{"compound": "Zr2Fe3Si", "space_group": "P63/mmc, hexagonal", "method": "r2SCAN, from the optical spectrum", "plasma energy of the free electrons [eV]": 2.83}